compound & symmetry & theory & remark & excess enthalpy over a mechanical mixture of Cmmm MgCd3O4 and Cmmm MgCu3O4 [meV/atom] \\
\hline
magnesium cadmium copper oxide (MgCdCu2O4) & Cmmm & PBEsol & doubtful: the cell and its end members may not have kept one structure & 26.39 \\